Computed values

We ran r2SCAN+rVV10 on Zn on In's site in free-standing monolayer InSe (remark: such values missed their lab check) and found that its transition level above valence band (+1/0) is 0.26 eV, its transition level below conduction band (+1/0) is 1.81 eV, its transition level relative to the vacuum level (+1/0) is -6.01 eV, its transition level above valence band (0/-1) is 0.89 eV, its transition level below conduction band (0/-1) is 1.18 eV and its transition level relative to the vacuum level (0/-1) is -5.38 eV. We ran LAK on r2SCAN geometries on a Zn atom (neighbours O at 1.92, 1.92, 2.08 and 2.09 Å; nearest metal In at 3.21 Å; 2.5 Å from the defect) at interstitial H (charge +1; as a hydroxyl; nearest metals Zn at 2.5 Å, Zn at 2.5 Å, Zn at 2.5 Å, Ga at 3.2 Å and Ga at 3.2 Å) in amorphous In-Ga-Zn-O (In:Ga:Zn = 1:2:1) (remark: such values missed their lab check; a learned potential made the glass) and found that its quadrupole coupling C_Q of ⁶⁷Zn is -28.5 MHz and its field-gradient asymmetry η is 0.27. We ran B2GP-PLYP-D3(BJ)//ωB97X-D3(BJ) on the gas-phase dissociation GeCl2(OH2) → GeCl(OH2) + Cl (remark: not checked against measurements) and found that its bond dissociation energy at 0 K is 4.15 eV. We ran LAK on r2SCAN geometries on a Zn atom (bonded to 4 O; 2.66 Å from the defect) at interstitial H (charge -1; as H on metal; nearest metals Zn at 1.6 Å, In at 1.9 Å, Zn at 2.4 Å, Zn at 2.7 Å and In at 2.8 Å) in a-InZnO (In:Zn = 1:1) (remark: such values missed their lab check; a learned potential made the glass; usually not the lowest form at this charge; the sign means little, as η is near 1) and found that its quadrupole coupling C_Q of ⁶⁷Zn is -15.9 MHz. When the gas-phase reaction CHCCHCHCCH → CHCCHCHCC + H is calculated with a collision-limit estimate on CCSD(T)//PBE0-D3(BJ) with Lindemann falloff (remark: not checked against measurements), the log10 of an upper bound on the rate constant in s⁻¹ (300 °C, in 100 Pa of N2) is -32.1. We ran DFT (r2SCAN) on P at the Σ7 (321)[-111] symmetric tilt grain boundary in fcc Rh (one solute atom per 0.81 nm²) (remark: this method missed its lab check) and found that its segregation energy from a substitutional site in bulk Rh (negative if bound) (most stable site) is -1.68 eV. When the etch step (*O)2Si(OH)2 + H2O(g) + NH3(g) → (*O)Si(OH)3 + *OH + NH3(g) (H2O breaking the Si-O back bond, with NH3 as the proton's relay; once the site has reacted with 1 H2O) on a-SiO2 (4.1 OH/nm²) (initial d(Si-O) = 1.61, 1.63, 1.63, 1.63 Å at the reacting Si, 1.63 Å bond broken, cell area 1.45 nm²) is calculated with transition-state theory on HSE06-D3(BJ)//r2SCAN+rVV10 (remark: r2SCAN+rVV10 missed its lab check on barriers; a higher saddle may lie on the way; one patch of a glass that a learned potential made; one site of one small amorphous model; the products lie above the transition state; the surface is metastable, as it has a lower form), the log10 of the rate constant of crossing the barrier in s⁻¹ (from the adsorbed state, 25 °C) is -8.2, the log10 of the rate constant of crossing the barrier in s⁻¹ (from the adsorbed state, 250 °C) is 0.5 and the log10 of the rate constant of crossing the barrier in s⁻¹ (from the adsorbed state, 600 °C) is 5.2. When a Zn atom (bonded to 4 O; 3.36 Å from the defect) at interstitial H (charge -1; as H on metal; nearest metals In at 1.9 Å, In at 2.1 Å, Ga at 3.1 Å, Ga at 3.1 Å and Zn at 3.4 Å) in underdense amorphous InGaZnO4 of density 5.24 g/cm³ is calculated with LAK on r2SCAN geometries (remark: such values missed their lab check; a learned potential made the glass; usually not the lowest form at this charge), the quadrupole coupling C_Q of ⁶⁷Zn is 26.0 MHz. We ran hybrid DFT (HSE06) on the complex formed by a substitutional Sn impurity and a substitutional N impurity in Si-I (charge 0, spin 1/2, about C3v symmetry, nucleus: Sn with 3 Si at 2.54 Å and 1 N at 2.84 Å, part of the defect and with the most spin) (remark: the isotropic part lacks core polarization) and found that its isotropic ¹¹⁹Sn hyperfine coupling a is -2341 MHz and its axial ¹¹⁹Sn hyperfine coupling b (A∥ = a + 2b) is -306 MHz. When the reaction Ta(CH3O)N* → TaN* + CH3O* on N-terminated ε-TaN(10-11) is calculated with r2SCAN+rVV10//rev-vdW-DF2 (remark: this method puts whole depositions too far uphill), the reaction energy (each species adsorbed separately) is 0.09 eV. When the complex formed by a vacancy on the Ga sublattice and a Ge-on-Ga substitution in α-GaN (charge +1, spin 3/2, about C1 symmetry, nucleus: Ga with 4 N at 1.92 to 1.97 Å, 5.18 Å from the atom with the most spin) is calculated with hybrid DFT (HSE06) (remark: the ground state is unsure; the isotropic part lacks core polarization), the isotropic ⁶⁹Ga hyperfine coupling a is -37.2 MHz and the axial ⁶⁹Ga hyperfine coupling b (A∥ = a + 2b) is -0.38 MHz. When Al/Ta co-substituted Pca2₁ ZrO2 (Al on 3.12% of cation sites, Ta on 3.12% of cation sites) (zero stress, one Zr30AlTaO64 special quasirandom structure (SQS)) is calculated with DFT (PBEsol), the mean static permittivity (at fixed strain) is 26.8, the static permittivity along the long axis a (at fixed strain) is 22.5, the static permittivity along b (at fixed strain) is 29.3 and the static permittivity along the polar axis c (at fixed strain) is 28.6. When randomly placed interstitial H atoms in RhAl in Pm-3m (11.8 per 100 lattice sites) is calculated with DFT (PBEsol), the typical distance from H to the nearest H is 2.87 Å, the typical distance from H to the nearest Al is 2.08 Å, the typical distance from H to the nearest Rh is 1.67 Å, the typical distance from Al to the nearest Al is 2.93 Å, the typical distance from Al to the nearest Rh is 2.53 Å and the typical distance from Rh to the nearest Rh is 2.93 Å. We ran r2SCAN+rVV10 on a free-standing (011) film of 8 cation layers cut from polar orthorhombic (Pca21) Hf0.5Zr0.5O2 (polar axis c, Hf and Zr in alternate planes, 1×2 cell, with 1 × (O²⁻ added on the positive face and O²⁻ taken off on the negative face) per 75 Å² cell) (remark: the same calculation in HSE06 missed its lab check; the k-mesh can miss a band edge) and found that its ionisation energy (from the bulk band edge, polarization's positive face) is 6.37 eV and its ionisation energy (from the bulk band edge, polarization's negative face) is 6.54 eV. We ran DFT (r2SCAN) on interstitial O at the coincidence interface of B20 CoSi(001) with bcc Ta(110) (solute coverage 1 atom per 1.15 nm², 6:15 coincidence cell, 1° rotation, Ta strained 2.7% and -3.2%) (remark: not checked against measurements; an idealized interface, with no sites tried inside the Ta; may not be fully relaxed; the host has moments that may be an artifact; the interface was relaxed in a higher electronic state) and found that its segregation energy from an interstitial site in bulk CoSi (negative if bound) (most stable site) is -5.10 eV. When pyrrole adsorbed on amorphous Si2N2O with 1.7 NH2, 3.4 OH and 3.4 NH per nm² (not dissociated, surface concentration 0.85E14 cm-2) is calculated with r2SCAN+rVV10 (remark: one small patch, and a learned potential made the glass; the surface is metastable, as it has a lower form), the net Bader charge on the adsorbate is 0.00 e and the vacuum level shift on adsorption is 0.37 eV. When the aqueous cleavage of the Si-N bond of SiH(NH2)2-NHSiH3 (a cluster model of hydrogen-rich nitride or polysilazane) by F⁻ (3 added explicit waters, c(etchant) = 1 mol/L, along the associative path) is calculated with PBE0-D3(BJ)/SMD//B3LYP-D4 (remark: this method missed its lab check; the change with temperature is unreliable; ωB97M-V's Si-N barriers are far below those from measured etch rates), the log10 of the Eyring rate per bond in s⁻¹ (80 °C, 1 mol/L of etchant) is 0.7. When the reaction SiHF2* → SiHF* + F* on Mo(321) is calculated with optB88-vdW//rev-vdW-DF2 (remark: the same calculation in rev-vdW-DF2 missed its lab check), the activation barrier from the adsorbed reactant is 0.35 eV. We ran rev-vdW-DF2 on Re on W's site beside a vacancy of Se in free-standing monolayer 2H-WSe2 (remark: not checked against measurements) and found that its formation energy when neutral (from hcp Re, bcc W and solid Se) is 3.56 eV. When an ordered alloy with cadmium at a site fraction x = 1/8 on the aluminum sublattice of AlN in No. 186 (hexagonal wurtzite, P3m1-symmetric Al7CdN8 cell with no net charge, stretched along [0001], free of lateral and shear stress) is calculated with RPBE, the true tensile stress (at 1% tensile strain) is 2.43 GPa, the true tensile stress (at 2.5% tensile strain) is 6.12 GPa, the true tensile stress (at 5% tensile strain) is 12.7 GPa, the true tensile stress (at 7.5% tensile strain) is 19.3 GPa, the true tensile stress (at 10% tensile strain) is 24.9 GPa and the true tensile stress (at 11.8% tensile strain) is 27.6 GPa. We ran r2SCAN+rVV10 on a surface Ti atom (bonded to 4 O, and to N of the adsorbate; 1.5 Å below the adsorbate-free surface's top heavy atom) beside the adsorbed product of the step OH* + aniline → NHPh* + H2O on hydroxylated anatase TiO2(001) surface (4.7 terminal OH/nm²) (areal coverage of 0.78 per square nanometer) (remark: the real surface's full reconstruction is left out; the product may have lower forms) and found that its shortest bond length Ti-O is 1.79 Å, its longest bond length Ti-O is 2.08 Å and its bond length Ti-N (to the adsorbate) is 1.90 Å. When the complex formed by an O-on-C substitution and a B-on-C substitution in 4H-SiC (lowest-energy configuration for each charge state) is calculated with DD-r2SCAN (remark: not checked against measurements), the relaxation volume (charge +1, Fermi level at the valence band top) is 3.7 Å³, the relaxation volume (charge +1, Fermi level at the conduction band bottom) is 4.2 Å³, the slope of the formation energy with tensile biaxial strain in the (001) plane (charge +1, Fermi level at the valence band top) is -100 meV/%, the slope of the formation energy with tensile strain under uniaxial stress along [100] (charge +1, Fermi level at the valence band top, minimum over orientations) is -44 meV/% and the slope of the formation energy with tensile strain under uniaxial stress along [100] (charge +1, Fermi level at the valence band top, maximum over orientations) is -32 meV/%. We ran harmonic transition-state theory on r2SCAN+rVV10//rev-vdW-DF2 on *CH2C → *CHC + *H on Mo5Si3(110) (Si-terminated) (remark: the same calculation in rev-vdW-DF2 missed its lab check on barriers; the barrier may be too low, as DFT didn't follow the whole path) and found that its log10 of the forward rate constant in s⁻¹ (200 °C) is 2.0, its log10 of the forward rate constant in s⁻¹ (300 °C) is 4.0, its log10 of the forward rate constant in s⁻¹ (400 °C) is 5.4 and its log10 of the backward rate constant in s⁻¹ (300 °C, per site at unit coverages) is 5.3. When the (211) facet of Al3Ti in No. 139 (outer planes as cut: Ti/Al/Al/Al at depths of 0.0/0.4/0.8/1.3 Å, axes: 3.8 × 3.8 × 8.6 Å) is calculated with r2SCAN+rVV10//rev-vdW-DF2 (remark: not checked against measurements), the work function is 3.7 eV. We ran DFT (r2SCAN) on H_i defect in amorphous Ga-Zn oxide, cation ratio Ga:Zn = 1:2 (charge +1, hydroxyl O bonded to Zn at 2.01, 2.04 and 2.05 Å, next O at 2.41 Å from H) (remark: a learned potential made the glass; this method's wavenumbers just missed their lab check) and found that its harmonic O-H stretch wavenumber is 3703 cm-1, its O-H bond length is 0.969 Å and its Bader charge of H is 0.59 e. When an O-on-N substitution in zinc-blende BN (defect charge +1, concentration 1e20 cm⁻³, carrier-phonon scattering not included) is calculated with r2SCAN + T-matrix and Boltzmann transport (remark: this method missed its lab check on dopants that give free carriers; the defect's scattering is probably a little low), the reduction of the lattice thermal conductivity at 300 K is 22 % and the added thermal resistivity at 300 K is 0.34 m K/kW. When gaseous W(OMe)2⁻ (quartet, anion of: dimethoxotungsten) is calculated with ωB97M-V//ωB97X-D3(BJ) (remark: the ion is at best metastable), the electronic energy of the doublet relative to the quartet is 0.28 eV. We ran DFT (r2SCAN) on a Ga atom (bonded to 4 O; 2.25 Å from the defect) at interstitial H (charge -1; as H on metal; nearest metals Zn at 1.6 Å, Zn at 1.9 Å, Ga at 2.2 Å, Ga at 3.0 Å and Ga at 3.1 Å) in amorphous Ga-Zn oxide (Ga:Zn = 1:1) (remark: not checked against measurements; a learned potential made the glass; usually not the lowest form at this charge; without the cell's charged background, about 0.2 eV higher per unit of positive charge; with the core hole its sign may differ) and found that its initial-state Ga 1s binding-energy shift (relative to its element's mean in the defect-free film) is -0.08 eV and its initial-state Ga 1s binding-energy shift (relative to the same atom without the defect) is -0.01 eV. We ran hybrid DFT (HSE06) on the complex formed by a vacancy on the Zn sublattice and a vacancy on the O sublattice in wurtzite ZnO (charge +1, spin 1/2, about C1 symmetry, nucleus: Zn with 4 O at 1.93 to 2.00 Å, 2.0 Å from the atom with the most spin, the higher in isotropic coupling's size of 2 such) (remark: the isotropic part lacks core polarization) and found that its isotropic ⁶⁷Zn hyperfine coupling a is -18.8 MHz and its axial ⁶⁷Zn hyperfine coupling b (A∥ = a + 2b) is 2.37 MHz. When the reaction PH3(g) + H* → PH2* + H2(g) (exchange with a surface group; the two bonds swap partners) at a surface Si atom on H-passivated Si(001)-(2×1) with one P atom immediately below the reaction site (periodic surface cell, 2.36 nm²) is calculated with r2SCAN+rVV10, the length of the new P-Si bond in the product is 2.27 Å. We ran r2SCAN+rVV10 on cation-anion co-doped m-Hf0.5Zr0.5O2 (P21/c), Al on 3.12% of cation sites, F on 1.56% of anion sites (zero stress, one Zr16Hf15AlO63F special quasirandom structure (SQS)) and found that its effective coordination number of Al is 5.2, its mean bond length of Al is 1.926 Å, its effective coordination number of Hf is 6.7, its mean bond length of Hf is 2.126 Å, its effective coordination number of Zr is 6.6 and its mean bond length of Zr is 2.136 Å. When the gas-phase electron-impact dissociative ionization e + OsF2 → OsF⁺ + F + 2e is calculated with PBE0-D3(BJ)//ωB97X-D3(BJ) (remark: not checked against measurements), the thermochemical threshold energy at 0 K is 14.03 eV.